Simulation summary

According to MACE-MPA-0 (machine-learned potential), Y4SeS2 [R-3m] (remark: without LO-TO splitting) has a top zone-centre optical mode of 267 cm^-1.